## CuPtO₂ in #47
DFT (r2SCAN) results
ΔE_f: -0.61 eV per atom

## KAgZnSe₂ in #67
r²SCAN+rVV10 results
ΔE_f: -0.79 eV per atom

## AuN2Te in P-1
r²SCAN+rVV10 results
ΔE_f: 0.00 eV per atom

## CuMg₁₄MnO₁₆ in #123
r²SCAN+U results
ΔE_f: -2.82 eV per atom

## Au3Ga in Imm2
DFT (r2SCAN) results
ΔE_f: -0.06 eV per atom

## K₃Tl₃PtO₈ in #166
DFT (r2SCAN) results
ΔE_f: -1.13 eV per atom

## CeNiH₄ in #11
DFT (r2SCAN) results
ΔE_f: -0.52 eV per atom

## YNiIr₂B₂ in #65
DFT (r2SCAN) results
ΔE_f: -0.70 eV per atom

## NaTl₃Ce₂Se₆ in #12
r²SCAN+rVV10 results
ΔE_f: -1.30 eV per atom

## ZnGa₄Sn in #12
DFT (r2SCAN) results
ΔE_f: 0.15 eV per atom

## RbNaMgO₂ in #15
DFT (r2SCAN) results
ΔE_f: -1.93 eV per atom

## Mg₂TiPd₃ in #65
DFT (r2SCAN) results
ΔE_f: -0.66 eV per atom